Q: What does GGA-PBEsol give for the band of the bend of NH bonded to two Si (the lower in wavenumber of 2 such; 2 modes per cell) at the reacting site before the step N-H* + MoF6 → N-MoF5* + HF on β-Si3N4(0001) with 6.0 NH2/nm² and 6.0 NH/nm² (in-plane cell area of 1.5 nm²) (remark: not checked against measurements)?
A: The I_IR per cell (E ⊥ surface) is 59 km/mol.

Q: What does r2SCAN+rVV10 give for the band of the rock of CH3 bonded to C (mixed with the N-C stretch of CH2 bonded to C and N; the 3rd highest in wavenumber of 4 such; 2 modes per cell) at the reacting site after the step O-H* + Hf(NEtMe)4 → O-Hf(NEtMe)3* + HNEtMe on amorphous SiO2 with 4.1 OH/nm² (in-plane cell area of 1.5 nm²) (remark: not checked against measurements; one small patch, and a learned potential made the glass; the product may have lower forms)?
A: The I_IR per cell (E ⊥ surface) is 4.6 km/mol.

Task: estimate the GGA-PBEsol result for the band of the wag of AsH2 bonded to Si (one mode per cell) at the reacting site after the step AsH3(g) → AsH2* + H* (at neighbouring atoms of two dimers in one row (bare Si and bare Ge)) on silicon (001) (clean, 2x1 reconstruction) (in-plane cell area of 2.4 nm²) (remark: not checked against measurements; the product may have lower forms).
Answer: I_IR per cell (E ⊥ surface) 4.4 km/mol

Task: estimate the GGA-PBEsol result for the band of the Mo-O stretch of O bonded to Mo (mixed with the twist of NH2 bonded to Al and Mo; bend of NH bonded to three Al; the lower in wavenumber of 2 such; one mode per cell) at the reacting site after the step N-H* + MoO2Cl2 → N-MoO2Cl* + HCl on AlN(10-10) slab with a single H adsorbed on every top-layer N and a single NH2 on every top-layer Al (in-plane cell area of 0.9 nm²) (remark: not checked against measurements; the product may have lower forms; rough, from few k-points).
Answer: integrated IR absorption intensity per cell, summed over both in-plane polarisations 370 km/mol

Task: estimate the rev-vdW-DF2 result for the band of the bend of OH bonded to two Al (the highest in wavenumber of 3 such; one mode per cell) at the reacting site after the step O-H* + SiMe3(NMe2) → O-SiMe3* + HNMe2 on hydroxylated α-Al2O3(0001) surface with 15.3 bridging OH groups per nm² (in-plane cell area of 1.4 nm²) (remark: not checked against measurements; the product may have lower forms).
Answer: I_IR per cell (E ⊥ surface) 0.7 km/mol

Q: What does GGA-PBEsol give for the band of the in-plane vibration of H bonded to three Ru (4 modes per cell) at the reacting site after the step H2 → H* + H* (H2 dissociates at a bond to H) on pristine Ru(0001) (in-plane cell area of 1.0 nm²) (remark: not checked against measurements; the product may have lower forms)?
A: The I_IR per cell (E ⊥ surface) is 0.0 km/mol.

Q: What does GGA-PBEsol give for the band of the bend of SiH bonded to two Ge and Si (2 modes per cell) at the reacting site after the step GeH4(g) → GeH3* + H* (at the two atoms of one dimer (bare Si and bare Si)) on clean Si0.25Ge0.75(001)-2×1 (in-plane cell area of 2.5 nm²) (remark: not checked against measurements; the product may have lower forms)?
A: The I_IR per cell (E ⊥ surface) is 0.3 km/mol.

Task: estimate the GGA-PBEsol result for the band of the wag of SiH2 bonded to Ge and Si (mixed with the twist of SiH2 bonded to Ge and Si; one mode per cell) at the reacting site after the step Si2H6(g) → Si2H5* + H* (at neighbouring atoms of two dimers in one row (bare Ge and bare Ge)) on clean Ge(001)-2×1 (2.6 nm² cell) (remark: not checked against measurements; the product may have lower forms; rough, from few k-points).
Answer: integrated IR absorption intensity per cell, summed over both in-plane polarisations 620 km/mol

Task: estimate the rev-vdW-DF2 result for the band of the O-H stretch of OH bonded to Hf (one mode per cell) at the reacting site before the step OH* + aniline → NHPh* + H2O on hydroxylated monoclinic HfO2(-111), with 2.3 terminal OH and 2.3 bridging OH per nm² (1.3 nm² cell) (remark: not checked against measurements).
Answer: I_IR per cell (E ⊥ surface) 12 km/mol